Calculated properties

With DFT (PBEsol), we obtain for Cs2VOF5 (space group I4mm) an atomic volume of 19.7 Å³ per atom. With mBEEF, we obtain for Nb incorporated on the Ti sublattice (site 2 of 3) in monoclinic MgTi5Ni6 (space group C2/m) (sublattice concentration 1/10) (remark: doubtful: it includes the strain energy of another functional's geometry) a ΔE_sub of 0.70 eV. With r2SCAN meta-GGA, we obtain for monoclinic Ca3MgGe8O20 (space group Pm) an atomic volume of 10.7 Å³ per atom. Calculations on Zn2SeTe (space group P3m1) with PET-OMAD-S+D3(BJ) (machine-learned potential) yield an atomic volume of 24.3 Å³ per atom. Calculations on monoclinic In2Se (space group P21/m) with r2SCAN meta-GGA yield an atomic volume of 26.8 Å³ per atom. With MACE-MPA-0 (machine-learned potential), we obtain for Ga substituting for Hg in KHgC2N2I (space group Cmcm) (1 in 6) (remark: doubtful: it relaxed to a cell whose proportions differ from the given one's by over 8%) a ΔE_sub of -0.63 eV. With DFT (PBEsol), we obtain for a neutral Ir monovacancy in hexagonal Mg4IrPdIn2 (space group P-6m2) (32 atoms/cell) a D(E) averaged from about 0.4 eV below to about 0.4 eV above EF of 0.418 states/eV per atom. With DFT (PBEsol), we obtain for neutral Ge on the Sn site (next to 3 Ge and 1 Sn) in monoclinic SnGe (space group Cm) (36 atoms/cell) a D(E) averaged from about 0.4 eV below to about 0.4 eV above EF of 0.113 states/eV per atom. With DFT-LDA, we obtain for rhombohedral CaIn2As2O7 (space group R32) a formation energy of -1.82 eV per atom. Calculations on a (11-20) slab of rhombohedral FrRuF6 (space group R-3m) (t_film = 12.2 Å) with HISS yield a computed VBM–CBM gap of 4.74 eV. With r2SCAN meta-GGA, we obtain for Ga incorporated on the Si sublattice (next to 1 Ge, 4 Mo, 4 Si and 1 W) in orthorhombic W2MoGe3Si3 (space group Fmm2) (sublattice concentration 1/12) a ΔE_sub of 0.46 eV. With HSE06 hybrid DFT, we obtain for a (11-20) slab of hexagonal Ba2Zn2SiSn (space group P-6m2) (t_film = 4.5 Å) a computed VBM–CBM gap of 0.88 eV. With HSE06 hybrid DFT, we obtain for a (110) slab of cubic CoNiZnGe (space group F-43m) (t_film = 6.0 Å) (remark: doubtful) a net magnetic moment μ of 0.36 μB per atom. With r2SCAN meta-GGA, we obtain for a (11-20) slab of rhombohedral VPd2Au (space group R3m) (t_film = 4.1 Å) a work function of 4.59 eV. Calculations on cubic NaBaHgBi (space group F-43m) with HSE06 hybrid DFT yield an atomic volume of 34.0 Å³ per atom. Calculations on Nb incorporated on the W sublattice in hexagonal TaWS4 (space group P-6m2) (sublattice concentration 1/4) with vdW-DF-cx yield a D(E) averaged from about 0.4 eV below to about 0.4 eV above EF of 0.462 states/eV per atom. With r2SCAN meta-GGA, we obtain for a (11-20) film of In4NP3 (about 10 Å thick, with As for the outermost P) an EA of 4.36 eV. Calculations on monoclinic SrCaYO3 (space group C2/m) with HISS yield a computed VBM–CBM gap of 0.00 eV. Calculations on monoclinic Cs4PbGe3Sb4 (space group Cm) with PET-MAD-S 1.6+D3(BJ) (machine-learned potential) yield a formation energy of -0.36 eV per atom. Calculations on a (110) slab of tetragonal Hf4PdCu (space group P4/mmm) (t_film = 11.2 Å) with HSE06 hybrid DFT yield a computed VBM–CBM gap of 0.00 eV. Calculations on Ni incorporated on the Co sublattice in tetragonal HoCoIn5 (space group P4/mmm) (sublattice concentration 1/4) with TASK yield a DOS spin polarization near EF of -34.68 %, a total spin moment per cell of 14.44 Bohr magnetons and a largest local spin magnetic moment μ_spin of 3.623 Bohr magnetons. Calculations on a (110) slab of orthorhombic GaAlNAs (space group P2221) (t_film = 7.1 Å) with HSEsol yield a computed min. direct gap of 1.702 eV. Calculations on Lu incorporated on the Sn sublattice in hexagonal Mn3Sn (space group P63/mmc) (sublattice concentration 1/6) with DFT (PBEsol) yield an a-axis lattice constant of 5.411 Å, a c of 4.250 Å, an average of the 12 shortest interatomic distances from the doping site of 2.776 Å and a ΔV_atom/V_atom of 1.721 %. With vdW-DF-cx, we obtain for Ti incorporated on the Nb sublattice (next to 2 As and 4 P) in triclinic TaNb3As2P2 (space group P1) (sublattice concentration 1/9) a computed HOMO-LUMO gap of 0.000 eV.